Formula, Symmetry, System, Theory, Result
Be4Se3S, P-43m, -, HSE06, computed electronic band gap 3.49 eV
TiNbGe4, Amm2, "(010) surface, 9.3 Å film", PBE, vacuum work function 4.36 eV
CdZnS2, P3m1, -, PBE+D3(BJ), computed electronic band gap 1.47 eV
gamma-pentatantalum trisilicide, -, "neutral silicon-on-tantalum antisite (8-fold site), 32-atom cell, Ta-rich", PET-OMat-S (machine-learned potential), defect formation enthalpy ΔHf 2.86 eV